DFT results

Fe3Al3Si in R-3m, no. 166; PET-OMat-S (machine-learned potential); volume: 12.7 Å³ per atom
CrPd2Cu6 in C2/m, no. 12; MACE-MPA-0 (machine-learned potential); volume: 13.2 Å³ per atom
Tl2Te in P-3m1, no. 164, (0001) plane strained biaxially by +1.5%; HSE (remark: doubtful: two programs disagree under PBEsol); lattice parameter a: 4.886 Å; largest Tl–ligand distance in the first coordination shell: 3.591 Å
MgZrZn in P4/nmm; rSCAN; density of states within about 0.2 eV of the Fermi energy: 0.526 states/eV per atom
Fe6Cu3PdRu2 in P4/mmm, no. 123, with the lattice vectors of Fe6Cu3PdNi2; r²SCAN; magnetization M: 1.35 μB per atom
MnAs2O6 in P-31m, spins 120° spiral; HSE; magnetization M: 0.00 μB per atom
Pt3Fe2Ni2 in Imm2, no. 44, pressurized to 15 GPa; HISS; density of states within about 0.2 eV of the Fermi energy: 0.266 states/eV per atom; spin polarisation in the vicinity of the Fermi level: -20.82 %; largest single-site spin moment (m_max): 3.346 μ_B
MgHg2Be2Te5 in R3m, no. 160; r²SCAN; volume: 29.9 Å³ per atom